With r²SCAN, we obtain for hexagonal Sr$_{2}$PtSi$_{3}$ in P6/mmm a mean imaginary part of the interband dielectric function from 800 to 2500 nm of 22.

With r²SCAN, we obtain for tetragonal TiCuGeAs in P4/nmm a mean imaginary part of the interband dielectric function from 800 to 2500 nm of 34.

Calculations on tetragonal Ca$_{2}$Ir$_{4}$ZnP$_{3}$ in P-4m2 with r²SCAN yield a mean imaginary part of the interband dielectric function from 800 to 2500 nm of 31.

With r²SCAN, we obtain for tetragonal Fe$_{3}$Rh$_{2}$ in I4/mmm a mean imaginary part of the interband dielectric function from 800 to 2500 nm of 24.

Calculations on tetragonal La$_{2}$Ni$_{2}$Sb in P4/mbm with r²SCAN yield a mean imaginary part of the interband dielectric function from 800 to 2500 nm of 35.

With r²SCAN, we obtain for Rh6AuGa5 in Cmmm a mean imaginary part of the interband dielectric function from 800 to 2500 nm of 25.

With r²SCAN+rVV10, we obtain for rhombohedral AgSnTeSe in R-3m a mean imaginary part of the interband dielectric function from 800 to 2500 nm of 7.7.

Calculations on trigonal LaGaSi in P3m1 with r²SCAN yield a mean imaginary part of the interband dielectric function from 800 to 2500 nm of 34.

With r²SCAN, we obtain for La3Pt7Au2 in R-3m a mean imaginary part of the interband dielectric function from 800 to 2500 nm of 46.

Calculations on orthorhombic Cu$_{3}$MnO$_{6}$ in Cmmm with r²SCAN+U yield a mean imaginary part of the interband dielectric function from 800 to 2500 nm of 8.3.

Calculations on Ba3Zn2Al4 in C2/m with r²SCAN yield a mean imaginary part of the interband dielectric function from 800 to 2500 nm of 28.

With r²SCAN, we obtain for orthorhombic Mn$_{2}$Pd$_{3}$In in Cmmm a mean imaginary part of the interband dielectric function from 800 to 2500 nm of 35.

With r²SCAN, we obtain for tetragonal Sc$_{2}$CoAu in P4/mmm a mean imaginary part of the interband dielectric function from 800 to 2500 nm of 21.

Calculations on tetragonal ordered MnGa$_{0.5}$Al$_{0.5}$ in P4/mmm with r²SCAN yield a mean imaginary part of the interband dielectric function from 800 to 2500 nm of 36.

With r²SCAN, we obtain for YZrMn4Ge4 in P4/mmm a mean imaginary part of the interband dielectric function from 800 to 2500 nm of 30.

Calculations on orthorhombic LaAg$_{2}$Sb$_{2}$ in Cmcm with r²SCAN+rVV10 yield a mean imaginary part of the interband dielectric function from 800 to 2500 nm of 21.